## ZnEt2 adsorbed on Pt(111), with a quarter layer of O in fcc hollows (2×2), molecularly adsorbed at 0.94 per nm²
rev-vdW-DF2 results
remark: not checked against measurements; at best metastable, as a reacted form is lower in r2SCAN+rVV10
adsorption energy (negative if bound): -0.90 eV

## the reaction CH3C* → CH3* + C* on Co/Si-terminated CoSi2(110)
r2SCAN+rVV10//rev-vdW-DF2 results
remark: not checked against measurements
reaction energy E_rxn, non-interacting separate adsorbates: 0.72 eV

## hafnon (hafnium silicate), N substitutional on O, total magnetization (μB): 1 for q = +4, 2 for q = +3
DFT-HSE06 results
remark: it has rearranged away from the named sites; the same atoms are lower as another defect; one charge is never the lowest (negative U); the spin is unsure
configuration-coordinate difference ΔQ between the q = +4 and q = +3 equilibrium geometries: 10.05 amu^½ Å
largest atom displacement on changing charge state, +4/+3: 1.21 Å

## an antiparallel bilayer of GaSe-type InS on SnSe2 sliding from AbC AccA to AbC BaaB stacking, sites lettered from the bottom, anions in capitals, strained to a common lattice
DFT (LDA) results
remark: not checked against measurements; the LDA lacks long-range dispersion
interlayer binding energy (in AbC AccA stacking): 10.44 meV/Å²

## amorphous GaZnO_x (Ga/Zn = 5/1), Ga atom (bonded to 4 O at 1.78 to 1.90 Å), defect-free, melt-quenched sample 3
LAK on r2SCAN geometries results
remark: such values missed their lab check; a learned potential made the glass
C_Q(⁷¹Ga): -22.4 MHz

## amorphous In-Ga-Zn oxide (In:Ga:Zn = 1:3:6), Zn atom (bonded to 3 O and 1 H; to 4 O without the defect; 1.72 Å from the defect) at an O vacancy holding one H (charge +1; as H on metal; the missing O was bonded to 1 Ga and 2 Zn; nearest metals Zn at 1.8 Å, Ga at 1.8 Å, Ga at 2.8 Å, Zn at 2.9 Å and Zn at 3.4 Å)
LAK on r2SCAN geometries results
remark: such values missed their lab check; a learned potential made the glass
⁶⁷Zn NQCC (C_Q): -11.6 MHz

## Si-C bond of Si(OH)3-CH2F cleaved by water in aqueous solution (a cluster model of an as-made or plasma-treated low-k film), 3 additional explicit water molecules, pure water, associative mechanism
ωB97M-V/SMD//B3LYP-D4 results
remark: this method missed its lab check
free energy of the pre-reaction complex with respect to the isolated reactants at 25 °C: 10.4 kJ/mol
relative Gibbs energy of the intermediate adduct (25 °C, separated reactants taken as zero): 86.1 kJ/mol
Gibbs free energy change from the separate reactants to transition state 2 (Si–C bond rupture with 2 H transfers) at 25 °C: 177.4 kJ/mol
relative free energy of the product complex (PC) at 25 °C, with the sum of the isolated reactants set to zero: -96.1 kJ/mol

## bare rutile TiO2(110), reaction AlMe3 → AlMe2* + Me* (dissociative adsorption), 1.15 nm² cell
r2SCAN+rVV10 results
remark: this method missed its lab check on barriers; a barrierless path may exist; other bonds change too; sensitive to the slab's thickness
activation energy of the reverse reaction: 0.35 eV

## an O vacancy with added S near the interface of amorphous SiO2 on amorphous InGaZnO4, 1.3 Å into the amorphous InGaZnO4 from interface 1
DFT-HSE06 results
remark: one site in one model; the passivant doesn't stay bonded at the defect
net spin polarization N↑ − N↓ in charge state +5: 1 μ_B
nearest-neighbor distance of the S atom, to O, charge state +5: 1.507 Å
IAO charge of the S atom, charge state +5: 1.27 e
maximum on-site spin moment from Hirshfeld partitioning, on S, charge state +5: 0.56 μ_B

## amorphous InGaO_x (In/Ga = 1/1), O atom (bonded to 3 In and 1 Ga at 1.85 to 2.51 Å), defect-free, melt-quenched sample 6
r2SCAN with semicore states results
remark: such values missed their lab check; a learned potential made the glass
nuclear quadrupole coupling constant C_Q of ¹⁷O: -3.85 MHz

## glassy Na2Si2O5, one N2 molecule
transition-state theory on r2SCAN+rVV10 results
remark: not checked against measurements; a learned potential made the glass; uncertain by an order of magnitude or more; a real film may be far more permeable; in some cells a lower path may be missing, or what the saddle joins is unconfirmed, or the barrier is only a lower bound for its path, or one of the path's saddles is unconfirmed, so the barrier may be too low
log10 P (P in mol m⁻¹ s⁻¹ Pa⁻¹, dilute gas, 25 °C, median of 5 cells): -39.8
log10 P (P in mol m⁻¹ s⁻¹ Pa⁻¹, dilute gas, 200 °C, median of 5 cells): -30.8
log10 P (P in mol m⁻¹ s⁻¹ Pa⁻¹, dilute gas, 400 °C, median of 5 cells): -26.1

## Cu (copper) in Fm-3m, cleavage through a sheet of Ag on Cu sites in the (111) plane, 2.01 Ag atoms/nm² (1 per 9 primitive surface cells), charge-neutral supercell, cleaved between atomic layers 2.06 Å apart, Ag on the relaxed cleavage surface
DFT-r2SCAN results
vacuum work function (of the face with Ag): 4.82 eV

## HfZrO4 (HZO) in Pc, complex formed by a Ta substitutional on Hf and a La substitutional on Hf, polar orthorhombic phase, Hf and Zr in alternate (001) planes, charge +1, spin 1/2, about C1 symmetry, nucleus: Zr with 7 O at 2.01 to 2.33 Å, 2.1 Å from the atom with the most spin
PBEsol on HSE06 geometries results
remark: a lower, rearranged state exists
⁹¹Zr quadrupole coupling constant CQ: -18.8 MHz
Voronoi spin population of the atom: -0.007 electrons

## aqueous cleavage of the Si-O bond of SiH(SiH3)2-OH (a cluster model of silicon) by OH⁻, explicit solvation by 3 further H2O, 1 mol dm⁻³ etchant, by an associative mechanism
ωB97M-V/SMD//B3LYP-D4 results
remark: this method missed its lab check
electronic energy change on forming the reactant complex from the isolated reactants: -75.9 kJ/mol
TS1 electronic energy relative to the free reactants (Si-O bond forms): -34.0 kJ/mol
electronic energy ΔE of the addition intermediate referenced to the free reactants: -62.5 kJ/mol
electronic energy ΔEel of the second TS (H transfer with rupture of the Si–O bond) referenced to the infinitely separated reactants: -37.3 kJ/mol
ΔE_elec of the product complex vs. separated reactants: -76.0 kJ/mol

## Mg_i in amorphous Zn2SiO4, defect charge +2, ensemble average over cells
PBEsol on r2SCAN geometries results
remark: not checked against measurements; a learned potential made the glass
barrier to diffuse 10 Å from its lowest-energy site: 1.88 eV

## TiSi (titanium monosilicide) in Pnma, Au diffusing by the vacancy mechanism, Ti-site substitution plus Ti vacancy, b < c < a cell convention
optB86b-vdW on r2SCAN geometries results
remark: not checked against measurements
Eb(solute–vacancy), with Eb > 0 for attraction: 0.49 eV